Simulation summary

Task: estimate the HSE06 hybrid DFT result for P in an interstitial position in AlSb [F4̄3m].
Answer: nearest-neighbour P–Al distance, charge state +1 2.24 angstrom and nearest-neighbour P–Al distance, charge state -1 2.27 angstrom

Q: What does HSE06 hybrid DFT give for P replacing N in Al₇InN₈ [Cm] (ordered-alloy cell, site 2a, Al coordination number 4, mean interatomic distance to these Al atoms 1.94 Å) (remark: this charge state isn't settled)?
A: The nearest-neighbour P–Al distance, charge state 0 is 2.23 angstrom and the P dopant offset from the lattice site at q = 0 is 0.06 angstrom.